## Ti₂Te₃S (space group C2/m)
r2SCAN+rVV10 results
mass density: 5.48 g cm⁻³
decomposition energy (negative if stable): 22 meV per atom
cohesive energy: 4.40 eV per atom
total density of states (TDOS) at EF: 0.37 per eV per atom

## CsTaMoSe₂S₂ (space group Pmm2), without spin polarization
r2SCAN+rVV10 results
mass density: 6.10 g cm⁻³
cohesive energy: 5.00 eV per atom

## Fe₂TiSi (space group Fm-3m)
DFT-r2SCAN results
mass density: 6.93 g cm⁻³
decomposition energy (negative if stable): -37 meV per atom
cohesive energy: 5.20 eV per atom

## CoS (space group F-43m)
r2SCAN+rVV10 results
mass density: 4.34 g cm⁻³
decomposition energy (negative if stable): -6 meV per atom
cohesive energy: 4.53 eV per atom
measured: CoS (P63/mmc): density = 5.95 g/cm³, cohesive energy = 805 kJ/mol (heats of formation)

## NaSn₂As₂ (space group R-3m)
r2SCAN+rVV10 results
mass density: 5.35 g cm⁻³
cohesive energy: 3.16 eV per atom
total density of states (TDOS) at EF: 0.305 per eV per atom

## CuCrO₄ (space group Cmcm)
r2SCAN+U+rVV10 results
mass density: 4.28 g cm⁻³
decomposition energy (negative if stable): 20 meV per atom

## BaSc₄Ru₄ (space group Pmmn)
DFT-r2SCAN results
mass density: 6.53 g cm⁻³
decomposition energy (negative if stable): 153 meV per atom
cohesive energy: 5.16 eV per atom
total density of states (TDOS) at EF: 0.71 per eV per atom

## Lu₃HfCo₇Ga (space group R3m)
DFT-r2SCAN results
mass density: 11.14 g cm⁻³
decomposition energy (negative if stable): 32 meV per atom
cohesive energy: 4.87 eV per atom
total density of states (TDOS) at EF: 0.56 per eV per atom

## InSbS₄ (space group P2/m)
r2SCAN+rVV10 results
mass density: 4.39 g cm⁻³
decomposition energy (negative if stable): 68 meV per atom
cohesive energy: 3.33 eV per atom

## In₁₉As₁₄Te₇ (space group P31m)
r2SCAN+rVV10 results
mass density: 5.60 g cm⁻³
decomposition energy (negative if stable): 41 meV per atom
cohesive energy: 3.11 eV per atom
total density of states (TDOS) at EF: 0.13 per eV per atom

## Tb6Zr6N11 (space group P-31m)
DFT-r2SCAN results
mass density: 8.53 g cm⁻³
decomposition energy (negative if stable): 26 meV per atom
total density of states (TDOS) at EF: 0.19 per eV per atom

## Co₃PtN (space group Cmcm)
DFT-r2SCAN results
mass density: 11.39 g cm⁻³
decomposition energy (negative if stable): 217 meV per atom
cohesive energy: 4.81 eV per atom
total density of states (TDOS) at EF: 0.57 per eV per atom

## Ba₃₅BeO₃₆ (space group P3m1)
r2SCAN0 results
mass density: 6.16 g cm⁻³
decomposition energy (negative if stable): 50 meV per atom

## MoTe (space group P6/m), without spin polarization
DFT-r2SCAN results
mass density: 4.61 g cm⁻³
cohesive energy: 4.22 eV per atom
total density of states (TDOS) at EF: 0.36 per eV per atom

## B20 RuGe (space group P2₁3)
DFT-r2SCAN results
mass density: 10.08 g cm⁻³
decomposition energy (negative if stable): 8 meV per atom
cohesive energy: 5.34 eV per atom

## BaSnS3 (space group Pnma)
r2SCAN+rVV10 results
mass density: 4.78 g cm⁻³
decomposition energy (negative if stable): -18 meV per atom
cohesive energy: 4.33 eV per atom
measured: BaSnS3 (monoclinic): density = 4.14 g/cm³ (experimental)